DFT results

When Ge self-diffusion in bulk diamond-cubic Ge (charge 0) is calculated with GGA-PBEsol (remark: not checked against measurements), the migration barrier of the Ge vacancy is 0.09 eV and the migration barrier of the Ge self-interstitial is 0.75 eV.